4H-silicon carbide, complex formed by a native C interstitial and B incorporated on the Si sublattice, 4H polytype, charge +1, Cs symmetry, local vibrational mode: the 2nd highest of 5 | PBEsol at r2SCAN's lattice | harmonic vibrational wavenumber 1149 cm⁻¹
one F atom replacing one O atom in a-Ga₂O₃, at the oxygen site whose three bonds to gallium measured 1.82, 1.87 and 2.16 Å before defect formation | DFT-r2SCAN (remark: a learned potential made the glass; not checked against measurements; one site in one model) | charge-state transition level (-/+) under the CBM -0.22 eV
2L HfSe₂ with antiparallel AbC-AcB stacking order, 1 GPa out-of-plane compression, bottom-to-top site notation, anions capitalized | HSE06 on r2SCAN+rVV10 geometries (remark: not checked against measurements) | absolute Γ-point VBM position (referenced to the vacuum above) -6.029 eV | layer-projected weight of the valence band maximum (VBM) on layer 1 from the bottom 72 % | layer-projected weight of the valence band maximum (VBM) on layer 2 from the bottom 28 % | CB edge position (M point) vs. top vacuum level -4.814 eV | proportion of the conduction-band-edge state localised in layer 1 from the bottom 14 % | proportion of the conduction-band-edge state localised in layer 2 from the bottom 86 %
silyl-transfer reaction MoF₆ + Si₂H₆ → Mo(SiH₃)F₅ + SiH₃F in the gas phase | CCSD(T)//ωB97X-D3(BJ) (remark: not checked against measurements) | heat of reaction ΔH at 298 K -60.7 kJ/mol
(111) face of silicon with one hydrogen atom chemisorbed on each outermost atom, band of the bend of SiH bonded to three Si (10 modes per cell) at the reacting site before the step Si-H* + SiMe3(NMe2) → Si-SiMe3* + HNMe2, simulation cell of 1.2 nm² | DFT-PBEsol (remark: not checked against measurements; rough, from few k-points) | IR intensity per cell summed over both in-plane directions 3100 km/mol
gaseous VCl3(SMe)⁺, singlet, cation of: trichloro(methanethiolato)vanadium | ωB97X-D3(BJ) | maximum Cl–V–S valence angle 107 degrees
InMe3 adsorbed on a free monolayer of WS2, coverage 0.72 × 10¹⁴ cm⁻², molecular state | r2SCAN+rVV10 (remark: not checked against measurements) | adsorption energy E_ads (negative = exothermic) -0.56 eV
RuCp2 adsorbed on Ru(0001) precovered with 7.5 H per nm², A = 1.59 nm² | r2SCAN+rVV10//rev-vdW-DF2 (remark: the same calculation in rev-vdW-DF2 missed its lab check on clean surfaces) | E_ads (negative if bound) -1.37 eV | shift in adsorption energy vs. the clean surface (positive if weaker) 0.09 eV
*CHCCCH₂CHC + *O → *CHCCCHCHC + *OH on Rh(211) | harmonic transition-state theory on rev-vdW-DF2 (remark: this method missed its lab check on barriers) | common logarithm of the rate constant of the forward reaction in s⁻¹ per site, at 200 °C and unit coverages 1.7 | common logarithm of the rate constant of the forward reaction in s⁻¹ per site, at 300 °C and unit coverages 3.7 | common logarithm of the rate constant of the forward reaction in s⁻¹ per site, at 400 °C and unit coverages 5.1 | log10 kb (s⁻¹ per site, unit coverages) at 300 °C 1.2
ZrCl₄ on θ-TaN(0001) with a full NH layer in place of the next N layer, coverage 1.12 × 10¹⁴ cm⁻², molecular state | rev-vdW-DF2 (remark: an idealized termination) | min. d(Zr–N), adsorbate Zr to surface N 2.31 Å
a-Si₃N₄, reaction Si-N + NH3 → Si-NH2 + H-N of one molecule with one Si-N bond, single typical site: bond length 1.84 Å, Si under attack with 4 N neighbors, departing N with 3 Si neighbors and angles to the bond of 102° and 118° | rev-vdW-DF2 on r2SCAN+rVV10 geometries (remark: not checked against measurements; a learned potential made the glass; other bonds change too; the molecule is no longer intact at the start) | ΔE(free molecule + empty glass → pre-reaction complex) 1.88 eV
bare Mo(110), C atom (bonded to H and 2 C, and to Mo of the surface; C-C 1.43 to 1.45 Å, C-surface Mo 2.53 Å; one of 3 alike) of intact adsorbed benzaldehyde, coverage 0.89 per nm² | r2SCAN+rVV10 | bond length d(C-H) 1.09 Å | vertical offset Δz from the highest non-H atom of the pre-adsorption surface 2.2 Å